Calculated properties

formula	system	functional	spontaneous polarisation along c, taken as half the switched charge [μC/cm²]
cation-deficient wurtzite AlN with 2.08% of cation sites vacant to compensate O on 6.25% of anion sites	(0001) film at +3% biaxial strain, Al47N45O3 cell, uniform polarization reversal through the layered hexagonal structure	DFT-PBEsol	114.5